Zr₄BiSbAs₂ [P6̄m2] by r2SCAN -> quadrupole coupling size (Sb) 61.1 MHz, highest NQR line (Sb) 18.3 MHz, field gradient Vzz (As) 1.44 ×10²¹ V/m², field gradient's asymmetry (As) 0.00, quadrupole coupling size (As) 10.9 MHz, highest NQR line (As) 5.43 MHz
La₂MgPt₄Sn₃ [P4̄m2] by r2SCAN -> quadrupole coupling size (Mg) 4.87 MHz, highest NQR line (Mg) 1.46 MHz
C₁₂H₁₀N₂O₄SZn [C2/c] by r2SCAN+rVV10 -> quadrupole coupling size (Zn) 9.69 MHz, highest NQR line (Zn) 2.82 MHz, field gradient Vzz (S) -3.12 ×10²¹ V/m², field gradient's asymmetry (S) 0.77, quadrupole coupling size (S) 5.23 MHz, highest NQR line (S) 2.86 MHz
Ba₃SbAs [P2₁/c] by r2SCAN+rVV10 -> quadrupole coupling size (As) 37.0 MHz, highest NQR line (As) 19.9 MHz
CsAuCl₂ [P6₃/mmc] by r2SCAN+rVV10 -> quadrupole coupling size (Cl) 34.7 MHz, highest NQR line (Cl) 17.3 MHz
KNbOBr₂Cl₂ [C2] by r2SCAN+rVV10 -> quadrupole coupling size (Cl) 17.0 MHz, highest NQR line (Cl) 8.63 MHz
Ba₂SrIn₂Sb₄ [C2/m] by r2SCAN+rVV10 -> quadrupole coupling size (Sr) 37.5 MHz, highest NQR line (Sr) 6.25 MHz, field gradient Vzz (In) -7.05 ×10²¹ V/m², field gradient's asymmetry (In) 0.73, quadrupole coupling size (In) 132 MHz, highest NQR line (In) 20.9 MHz
La₃NiWO₆S₃ [P6₃/m] by r2SCAN -> quadrupole coupling size (Ni) 3.56 MHz, highest NQR line (Ni) 1.78 MHz, field gradient Vzz (W) -48.4 ×10²¹ V/m², field gradient's asymmetry (W) 0.00, field gradient Vzz (O) 3.70 ×10²¹ V/m², field gradient's asymmetry (O) 0.94
CuGaO2 [Pna21] by r2SCAN -> quadrupole coupling size (Ga) 2.90 MHz, highest NQR line (Ga) 1.51 MHz
Ra₃TiTa₂O₉ [P1̄] by r2SCAN+U -> quadrupole coupling size (Ta) 205 MHz, highest NQR line (Ta) 43.1 MHz
Ca₂TaMoO₆ [P2₁/m] by r2SCAN+U -> quadrupole coupling size (Mo) 5.34 MHz, highest NQR line (Mo) 1.60 MHz
Sr₆BiAl(BO₃)₆ [R3̄] by r2SCAN -> quadrupole coupling size (Bi) 78.5 MHz, highest NQR line (Bi) 13.1 MHz, field gradient Vzz (Al) 0.14 ×10²¹ V/m², field gradient's asymmetry (Al) 0.00, quadrupole coupling size (Al) 0.497 MHz, highest NQR line (Al) 0.149 MHz
Ca2Pd2As [Immm] by r2SCAN -> quadrupole coupling size (As) 56.8 MHz, highest NQR line (As) 29.7 MHz
Mg₂NbMoO₆ [R3] by r2SCAN+U -> quadrupole coupling size (Mo) 0.408 MHz, highest NQR line (Mo) 0.123 MHz
Ca₂FeRuB₂ [P4̄m2] by r2SCAN+rVV10 -> quadrupole coupling size (B) 1.15 MHz, highest NQR line (B) 0.582 MHz
Sc₂CrFe₅B₂ [P42₁2] by r2SCAN -> quadrupole coupling size (Cr) 11.9 MHz, highest NQR line (Cr) 5.93 MHz, field gradient Vzz (B) 0.15 ×10²¹ V/m², field gradient's asymmetry (B) 0.59, quadrupole coupling size (B) 0.148 MHz, highest NQR line (B) 0.078 MHz
Ca₂RuAuN [P4/mmm] by r2SCAN -> quadrupole coupling size (Ru) 277 MHz, highest NQR line (Ru) 83.0 MHz, field gradient Vzz (N) -5.49 ×10²¹ V/m², field gradient's asymmetry (N) 0.00, quadrupole coupling size (N) 2.71 MHz, highest NQR line (N) 2.03 MHz
Ba₈Sr₂Ca [C2/m] by r2SCAN -> quadrupole coupling size (Ca) 0.297 MHz, highest NQR line (Ca) 0.061 MHz
Sr₂Ga₃Al₄Ge [P4̄m2] by r2SCAN -> quadrupole coupling size (Ge) 44.0 MHz, highest NQR line (Ge) 7.33 MHz
SrLaMgTaO6 [F-43m] by r2SCAN -> quadrupole coupling size (O) 1.74 MHz, highest NQR line (O) 0.504 MHz
Sr₂ScWO₆ [R3̄] by r2SCAN+U -> quadrupole coupling size (O) 1.13 MHz, highest NQR line (O) 0.323 MHz
Y₃CoIn₃Ge₂ [P6̄2m] by r2SCAN -> quadrupole coupling size (Ge) 45.4 MHz, highest NQR line (Ge) 7.56 MHz
Ti2CoNiRh2Al2 [P-4m2] by r2SCAN -> quadrupole coupling size (Co) 0.687 MHz, highest NQR line (Co) 0.147 MHz, field gradient Vzz (Al) -0.09 ×10²¹ V/m², field gradient's asymmetry (Al) 0.89, quadrupole coupling size (Al) 0.320 MHz, highest NQR line (Al) 0.086 MHz
CaMg2Pt2 [P4/mbm] by r2SCAN -> quadrupole coupling size (Mg) 3.46 MHz, highest NQR line (Mg) 0.925 MHz
ScZrCr₄ [I4̄m2] by r2SCAN -> quadrupole coupling size (Zr) 20.1 MHz, highest NQR line (Zr) 6.02 MHz, field gradient Vzz (Cr) 2.59 ×10²¹ V/m², field gradient's asymmetry (Cr) 0.67, quadrupole coupling size (Cr) 9.41 MHz, highest NQR line (Cr) 5.05 MHz
Ru₄ZnSi₃ [P4/mmm] by r2SCAN -> quadrupole coupling size (Zn) 1.10 MHz, highest NQR line (Zn) 0.329 MHz
Sc₂Mg₂Au₃ [R3̄m] by r2SCAN -> quadrupole coupling size (Mg) 4.53 MHz, highest NQR line (Mg) 1.36 MHz
CaCuF4 [I4/mcm] by r2SCAN -> quadrupole coupling size (Cu) 76.2 MHz, highest NQR line (Cu) 38.1 MHz, field gradient Vzz (F) 8.13 ×10²¹ V/m², field gradient's asymmetry (F) 0.39
La₂ScTaO₇ [Imma] by r2SCAN -> quadrupole coupling size (Ta) 1967 MHz, highest NQR line (Ta) 415 MHz
Sc₂Zr [C2/c] by r2SCAN -> quadrupole coupling size (Zr) 16.4 MHz, highest NQR line (Zr) 4.71 MHz
RbInZrBr₆ [P3̄1c] by r2SCAN+rVV10 -> quadrupole coupling size (In) 40.6 MHz, highest NQR line (In) 6.77 MHz, field gradient Vzz (Zr) 0.162 ×10²¹ V/m², field gradient's asymmetry (Zr) 0.00, quadrupole coupling size (Zr) 0.691 MHz, highest NQR line (Zr) 0.207 MHz
RbLaTiSe₄ [P2₁/m] by r2SCAN+rVV10 -> quadrupole coupling size (La) 44.9 MHz, highest NQR line (La) 9.28 MHz, field gradient Vzz (Ti) -2.84 ×10²¹ V/m², field gradient's asymmetry (Ti) 0.48, quadrupole coupling size (Ti) 17.0 MHz, highest NQR line (Ti) 3.55 MHz